crystal & space group & system & functional & remark & result \\
\hline
hydroxylated α-cristobalite SiO$_{2}$(101) (single silanols, 4.9 OH/nm²) & - & band of the symmetric C-H stretch of CH2 bonded to C and N (mixed with the symmetric C-H stretch of CH3 bonded to C; 2 modes per cell) at the reacting site after the step O-SiMe3* + SiH2(NEt2)2 → O-SiH2(NEt2)* + SiMe3(NEt2) (earlier: SiMe3(NMe2) binds at O-H and loses NMe2 as HNMe2), lateral cell size 1.6 nm² & rev-vdW-DF2 & the product may have lower forms & mean length of the stretching bonds 1.106 Å \\
Ga$_{7}$AlAs$_{8}$ & F-43m & Ta substituting for Ga, atomically ordered alloy, substitution at the 4a Wyckoff site, 4 neighbouring As atoms, average site–As distance 2.46 Å & G0W0 from r2SCAN + r2SCAN relaxation energies & spin-orbit coupling matters here, and is left out; less sure for a partly filled d or f shell; a charge may not be stable; not converged with the cell's size; not checked against measurements & transition level above valence band (+2/+1) 0.38 eV \\
InAlP$_{2}$ & P-4m2 & Be substituting for Al & r²SCAN & - & distance from the Be atom to its nearest neighbour, P (charge 0) 2.23 Å; displacement of the Be atom from the lattice site (charge 0) 0.01 Å \\
the gas-phase addition MoOCl4 + SiH3N(CH3)2 → Mo(N(CH3)2)(SiH3O)Cl4 & - & - & ωB97M-V//ωB97X-D3(BJ) (ωB97X-V for some structures) & not checked against measurements & reaction enthalpy at 298 K -33.9 kJ/mol; Gibbs energy of reaction at 100 °C and 1 bar 29.0 kJ/mol; Gibbs energy of reaction at 200 °C and 1 bar 46.9 kJ/mol; Gibbs energy of reaction at 300 °C and 1 bar 64.8 kJ/mol; Gibbs energy of reaction at 400 °C and 1 bar 82.6 kJ/mol \\
a single Au adatom on Mo(110) under 3% of biaxial compression & - & - & r2SCAN+rVV10 & - & distance to the nearest Mo atom (at the easiest hop's saddle) 2.63 Å; height above the clean surface's outermost atom (at the easiest hop's saddle) 2.25 Å; Bader charge (at the easiest hop's saddle) -0.51 e; magnitude of its Hirshfeld spin moment (at the easiest hop's saddle) 0.00 μB \\
reaction Al(CH3CH(CH2)CH3)(Me-amd)* → Al(CH3CH(CH2)CH3)* + Me-amd* on Al/Cu-terminated η2-CuAl(001) (axes b < c < a) & - & Me-amd: N,N'-dimethylacetamidinate & rev-vdW-DF2 & a much lower path may exist & Al-N distance in the transition state (breaking bond) 2.63 Å; magnitude of the transition state's imaginary frequency (rigid slab) 56 cm-1; net Bader charge on the adsorbate in the transition state -0.41 e; zero-point correction to the forward barrier 0.00 eV \\
monoclinic HfO$_{2}$(-111) ALD starting surface with 2.3 terminal hydroxyls and 2.3 bridging hydroxyls (OH) per nm² & - & reaction O-Ta(NMe2)4* + H2O → O-Ta(NMe2)3(OH)* + HNMe2 (co-reactant's ligand exchange; following O-H* + Ta(NMe2)5 → O-Ta(NMe2)4* + HNMe2; the grafted Ta is bonded to one O and one OH of the surface), 1.31 nm² slab cell & RPBE//r2SCAN+rVV10 & not checked against measurements; includes a rearrangement after desorption & desorption energy of the gaseous product -2.89 eV \\
uncharged aqueous species [VO(C$_{6}$H$_{4}$O$_{2}$)(H$_{2}$O)$_{3}$] & - & octahedral, doublet, ligand bound by 2 phenolic O; ligand, in any protonation state: catecholate & ωB97M-V/SMD//B3LYP-D4 with 12 explicit outer waters & - & total intrinsic atomic orbital charge on the outer waters 0.15 e \\
cleavage of the Sc–O bond by H$_{3}$PO$_{4}$ in water for the ScCl$_{2}$(H$_{2}$O)-OSc(OH)$_{2}$(H$_{2}$O) cluster model of Sc$_{2}$O$_{3}$ & - & with 3 extra explicit water molecules and 1 M etchant, route where the new group first attaches to the metal & LC-ωPBE-D3(BJ)/SMD//B3LYP-D4 & this method missed its lab check; includes the metal's uptake of water; the metal may hold too few waters; forms with a further bridge, which can be much lower, were left out & Gibbs energy of the reactant complex relative to the separated reactants (25 °C) -110.7 kJ/mol; Gibbs energy of the first transition state relative to the separated reactants (Sc-O forms, 25 °C) -99.5 kJ/mol; Gibbs energy of the first intermediate relative to the separated reactants (with the bond whole and a new group other than water on the metal, 25 °C) -159.1 kJ/mol; Gibbs energy of the second intermediate relative to the separated reactants (with the bond whole and a new group other than water on the metal, 25 °C) -125.7 kJ/mol; Gibbs energy of the third transition state relative to the separated reactants (Sc-O breaks, 25 °C) -114.8 kJ/mol; Gibbs energy of the product complex relative to the separated reactants (25 °C) -132.0 kJ/mol \\
the reaction Si3H8* → SiH3SiH2SiH2* + H* on Si-terminated HfSi(210) (axes b < c < a) & - & - & rev-vdW-DF2 & this method missed its lab check & energy of the transition state relative to the gas-phase reactant -2.28 eV \\
amorphous mixed oxide of indium, gallium and zinc in the atomic proportions 2:1:3 & - & O atom (bonded to 3 In and 1 Zn; 3.64 Å from the defect) at an O vacancy (charge +2; the missing O was bonded to 3 In and 1 Zn; nearest metals In at 2.2 Å, Zn at 2.4 Å, In at 2.4 Å, In at 2.5 Å and Zn at 2.8 Å) & r²SCAN & not checked against measurements; a learned potential made the glass; without the cell's charged background, about 0.2 eV higher per unit of positive charge; with the core hole its sign may differ & initial-state O 1s binding-energy shift (relative to its element's mean in the defect-free film) 0.36 eV; initial-state O 1s binding-energy shift (relative to the same atom without the defect) 0.07 eV \\
Al & Fm-3m & randomly placed W atoms on Al sites, 5.8 per 100 lattice sites & GGA-PBEsol & - & typical distance from W to the nearest W 3.55 Å; typical distance from W to the nearest Al 2.73 Å; typical distance from Al to the nearest Al 2.76 Å \\
gaseous La(iPr-fmd) & - & name: (N,N'-diisopropylformamidinato)lanthanum & binary-encounter-Bethe (BEB) theory on G0W0 levels//ωB97X-D3(BJ) & not checked against measurements; a ground state's spin is unsure & electron-impact ionization rate coefficient (Maxwellian electrons, kT = 2 eV) 1.1e-14 m³/s; electron-impact ionization rate coefficient (Maxwellian electrons, kT = 3 eV) 3.5e-14 m³/s; electron-impact ionization rate coefficient (Maxwellian electrons, kT = 5 eV) 1e-13 m³/s; electron-impact ionization rate coefficient (Maxwellian electrons, kT = 10 eV) 3.3e-13 m³/s \\
HfZrO4 & Pc & W on Hf's site next to a vacancy of O, polar orthorhombic phase, Hf and Zr in alternate (001) planes, charge +1, spin 1/2, on the O site with 2 Hf and 2 Zr at a mean 2.19 Å, about C1 symmetry, nucleus: Zr with 7 O at 2.02 to 2.27 Å, 3.44 Å from the atom with the most spin & PBEsol on HSE06 geometries & - & net spin on the atom (in its Voronoi cell) 0.013 electrons \\
wurtzite AlN co-doped with Mg (8.33% of cation sites) and Hf (8.33% of cation sites) & - & (0001) film under -3% biaxial strain, one quasirandom Al$_{40}$Mg$_{4}$Hf$_{4}$N$_{48}$ supercell, lowest of the unconstrained polarization-reversal paths found, 48 f.u. reversed & r²SCAN & not checked against measurements & switching barrier 89.1 meV per formula unit \\
diamond(111), with one H on each top C atom, after replacing 18.3 H per nm² by Cl & - & reaction H(surface) + HCl(g) → Cl(surface) + H2(g), lateral cell area of 0.88 nm² & HSE06//r2SCAN+rVV10 & r2SCAN+rVV10 missed its lab check on metals; a rebuilt layer, which a real surface needn't reach & mean reaction energy (from zero up to this coverage) 2.43 eV; mean reaction energy (from 13.7 per nm² up to this coverage) 2.39 eV \\